We ran optB88-vdW on P substituting for Se in SbSeI in Pnma (1 in 8) (remark: doubtful) and found that its net spin moment of the cell is 0.164 μB and its largest spin moment on one atom is 0.040 μB.
We ran PBE on the (010) orthorhombic ordered Sc0.4In0.4Al0.2N surface in Imm2 (9.2 Å film) and found that its computed band gap is 0.98 eV.
When the (010) orthorhombic B2CrW surface in Amm2 (4.5 Å film) is calculated with LDA (remark: doubtful), the mean distance to the nearest neighbour is 1.957 Å, the distance between the film's outermost nuclei is 2.921 Å and the shortest distance between two atoms is 1.738 Å.
We ran r2SCAN on a lead atom occupying an aluminum lattice site (Pb_Al) (site 3 of 5) in trigonal Al5As3GaP3 in P3m1 (1 in 20) and found that its lattice constant a is 3.959 Å, its lattice constant c is 19.45 Å, its mean distance from the doped site to its 4 nearest neighbours is 2.687 Å and its change in volume per atom is 1.619 %.